wet-etch step in which aqueous OH⁻ cleaves SiH₃-Br at the Si-Br bond, 3 further explicit waters, etchant at 1 mol/L, direct path with no adduct / r²SCAN-D4/SMD//B3LYP-D4 (remark: this method missed its lab check; no saddle was found, so a constrained structure stands in for it; in ωB97M-V/SMD it lies below a neighboring minimum, so is no barrier from that side) / ΔG(separated reactants → TS, 25 °C) for concerted Si–O formation, Si–Br cleavage and H transfer: 28.8 kJ mol⁻¹
the aqueous cleavage of the Si-Cl bond of SiH(SiH3)2-Cl (a cluster model of silicon after a halogen's etch) by OH⁻, 3 further explicit waters, etchant at 1 mol/L, direct path with no adduct / ωB97M-V/SMD//B3LYP-D4 (remark: this method missed its lab check; no saddle was found, so a constrained structure stands in for it; in ωB97M-V/SMD it lies below a neighboring minimum, so is no barrier from that side) / ΔG(separated reactants → TS, 25 °C) for concerted Si–O formation, Si–Cl cleavage and H transfer: 35.4 kJ mol⁻¹
Si–F bond scission via acid hydrolysis with H₃O⁺(aq) in the post-halogen-etch silicon model cluster Si(SiH₃)₃–F, 3 further explicit waters, etchant at 1 mol/L, direct path with no adduct / LC-ωPBE-D3(BJ)/SMD//B3LYP-D4 (remark: this method missed its lab check; no saddle was found, so a constrained structure stands in for it; a structure keeps a stray imaginary mode; probably too high, as the hydronium must stay beside the bond) / free energy of activation for Si–O bond formation with Si–F bond cleavage and 2 hydrogen transfers at 25 °C, measured from the isolated reactants: 87.8 kJ mol⁻¹
the aqueous cleavage of the Hf-O bond of HfF3-OSi(OH)3 (a cluster model of a silicate of Hf) by OH⁻, 3 further explicit waters, etchant at 1 mol/L, hydrolysis / LC-ωPBE-D3(BJ)/SMD//B3LYP-D4 (remark: this method missed its lab check; no saddle was found, so a constrained structure stands in for it; includes the metal's uptake of water; the metal may hold too few waters; forms with a further bridge, which can be much lower, were left out) / G(TS) − ΣG(isolated reactants) for Hf–O bond cleavage at 25 °C: -75.6 kJ mol⁻¹
aqueous oxidation of the Ge-Ge bond of GeH2(GeH3)-GeH3 (a cluster model of germanium) by H2O2 with NH3, 3 further explicit waters, etchant at 1 mol/L, its parts already together, one-step oxidation / ωB97M-V/SMD//B3LYP-D4 (remark: this method missed its lab check; probably too high, as this functional overestimates saddles with a long O-O bond) / Gibbs energy of the transition state relative to the separated reactants (2 Ge-O bonds form, Ge-Ge breaks and O-O breaks, 25 °C): 148.1 kJ/mol
aqueous oxidation of the Ge-Ge bond of GeH3-GeH3 (a cluster model of germanium) by H2O2, 3 further explicit waters, etchant at 1 mol/L, one-step oxidation / ωB97M-V/C-PCM//B3LYP-D4 (remark: this method missed its lab check; probably too high, as this functional overestimates saddles with a long O-O bond) / Gibbs energy of the transition state relative to the separated reactants (2 Ge-O bonds form, Ge-Ge breaks, O-O breaks and 4 H transfers, 25 °C): 182.9 kJ/mol
cleavage of the Si–Br bond in SiH(SiH₃)₂–Br (a cluster model of halogen-etched silicon) by HF in aqueous solution, 3 further explicit waters, etchant at 1 mol/L, direct path with no adduct / LC-ωPBE-D3(BJ)/SMD//B3LYP-D4 (remark: this method missed its lab check; in ωB97M-V/SMD it lies below a neighboring minimum, so is no barrier from that side) / free energy of activation for Si–F bond formation with Si–Br bond cleavage and 2 hydrogen transfers at 25 °C, measured from the isolated reactants: 28.2 kJ mol⁻¹
acidic Mo–O hydrolysis (cluster: MoO₂(OH)-OMoO₂OH, model for: MoO₃, etchant: aq. H₃O⁺), 3 further explicit waters, etchant at 1 mol/L, hydrolysis / PBE0-D3(BJ)/SMD//B3LYP-D4 (remark: this method missed its lab check; in ωB97M-V/SMD it lies below a neighboring minimum, so is no barrier from that side; probably too high, as the hydronium must stay beside the bond; includes the metal's uptake of water; the metal may hold too few waters; forms with a further bridge, which can be much lower, were left out) / G(TS) − ΣG(isolated reactants) for Mo–O bond cleavage at 25 °C: 48.6 kJ mol⁻¹